Simulation summary

Formula	Symmetry	Case	Method	Remark	net spin moment [Bohr magnetons per atom]
Co5CuTi6	Cmmm	+1% biaxial strain in the (100) plane	PBEsol	-	0.23
tetragonal BCCo<sub>2</sub>In<sub>2</sub>Rh<sub>4</sub>	I4/mmm	-	HSE06	-	0.33
HfCoPdIn	P-43m	-	r²SCAN	doubtful	0.38
Cs3RbIr2Cl2Br10	Pmm2	at 8 GPa	HSE06	doubtful: the run may have ended in a false, metastable or unconverged electronic or spin state	0.00
tetragonal CrO	P4<sub>2</sub>/mmc	-	PBEsol+SOC	not the ground state	1.62
Ta3VMn4Co8	Pm-3m	+1.5% biaxial strain in the (111) plane	AM05	-	1.44
Sr3Ru2O7	I4/mmm	+2% biaxial strain in the (110) plane	r²SCAN	-	0.34
tetragonal CoCuRuTi<sub>3</sub>	I4/mmm	ε<sub>biax</sub> = +1.5% in the (001) plane, all other strains zero	PBEsol	-	0.10
tetragonal MnPt<sub>7</sub>	I4/mmm	uniaxially strained by +2.25% along [001]	r²SCAN	-	0.00
cubic NpPt<sub>2</sub>	Fd-3m	-	HSE12s	-	1.35
monoclinic Co<sub>5</sub>Ti	Cm	(010) plane strained biaxially by -0.75%	r²SCAN	doubtful: a reported test of magnetic order or of stability may not show what is said of it	1.06
Mn2Fe2Pd3	Imm2	+6.75% shear strain between [100] and [010]	HSE06	-	2.05